Computed values

r2SCAN meta-GGA gives Sn3PdRh2La3 (space group #189) a states at the Fermi level per eV per atom of its element (La 5d) of 0.54, a states at the Fermi level per eV per atom of its element (La 4f) of 0.073, a states at the Fermi level per eV per atom of its element (Rh 4d) of 0.43, a states at the Fermi level per eV per atom of its element (Pd 4d) of 0.12, a states at the Fermi level per eV per atom of its element (Sn 5s) of 0.019 and a states at the Fermi level per eV per atom of its element (Sn 5p) of 0.38.
r2SCAN+rVV10 gives SrTeSe2 (space group #31) a gap slope with pressure of -81.8 meV/GPa, a computed gap slope with log volume of 2.26 eV, a computed least direct gap slope with log volume of 0.91 eV and a hydrostatic bulk modulus of 27.6 GPa.
r2SCAN+rVV10 predicts that Cs4H2IBr (space group #10) has a volume of 41.0 Å³/atom.
r2SCAN+rVV10 predicts that BiAu2CaSb (space group #11) has an interband ε2 (0.5 eV) of 31, an interband ε2 (0.75 eV) of 32, an interband ε2 (1 eV) of 33, an interband ε2 (1.25 eV) of 33, an interband ε2 (1.5 eV) of 28 and an interband ε2 (2 eV) of 22.